Crystal & Space group & System & Theory & Remark & Result \\
\hline
tetragonal Ti$_{2}$TaZn & No. 123 & - & DFT-r2SCAN & doubtful: the cell is unstable against strain in DFT & elastic stiffness constant C$_{11}$ 97.39 GPa; elastic stiffness constant C$_{12}$ 194.7 GPa; elastic stiffness constant C$_{13}$ 117.3 GPa; elastic stiffness constant C$_{33}$ 130.3 GPa; elastic stiffness constant C$_{44}$ 74.45 GPa \\
trigonal ZrTiGeS$_{6}$ & No. 156 & - & TPSS & doubtful: it includes the strain energy of another functional's geometry & E$_{form}$ -1.03 eV atom⁻¹ \\
trigonal Zr$_{2}$RuVN$_{4}$ & No. 156 & - & DFT-HSE06 & doubtful: it includes the strain energy of another functional's geometry & E$_{form}$ -0.76 eV atom⁻¹ \\
tetragonal MgNb$_{2}$Ni$_{3}$ & No. 123 & with the lattice vectors of MgNb$_{2}$Ir$_{3}$ & PET-OMat-S (machine-learned potential) & - & softest optical mode frequency at q = 0 (negative if unstable) 68.46 1/cm \\
RuCuAl2 & R3m & - & revTPSS & - & D(E) averaged from about 0.2 eV below to about 0.2 eV above E$_{F}$ 0.524 states/eV per atom \\
orthorhombic AgAsS & No. 62 & - & DFT-HSE06 & - & E$_{form}$ -0.15 eV atom⁻¹ \\
tetragonal InAl$_{4}$P$_{3}$As$_{2}$ & No. 119 & with the lattice vectors of InGa$_{4}$P$_{3}$As$_{2}$ & DFT-r2SCAN & - & avg. NN distance r$_{NN}$ 2.418 angstrom; average Al-site bond length (4 nearest neighbors) 2.401 angstrom \\
monoclinic PNO & No. 9 & under biaxial strain of +3% in the (001) plane, other dimensions fixed & HSE12s & - & computed electronic band gap 6.85 eV \\
4H-Au & - & - & EAM (force field) & without LO-TO splitting & ω$_{max}$(Γ) 114 1/cm \\
rhombohedral Li$_{7}$TaO$_{6}$ & No. 146 & -0.75% equibiaxial strain in (11$\bar{2}$0) & DFT-HSE06 & - & computed minimum direct energy gap 6.360 eV \\
delafossite AgAlO$_{2}$ & No. 166 & -0.8% equibiaxial strain in (0001) & DFT-PBEsol & - & softest optical mode frequency at q = 0 (negative if unstable) 97.03 1/cm; directionally averaged lattice thermal conductivity κ$_{L}$ at 300 K 49.33 W/m·K; basal-plane (⊥ c) lattice thermal conductivity at T = 300 K 53.73 W/m·K; c-axis component of the lattice thermal conductivity tensor at 300 K 40.54 W/m·K; average lattice thermal conductivity of the isotopically pure crystal at 300 K 49.95 W/m·K \\
RuB2 & Pmmn & -0.5% biaxial strain in the (100) plane & HISS & - & softest optical mode frequency at q = 0 (negative if unstable) 167.1 1/cm \\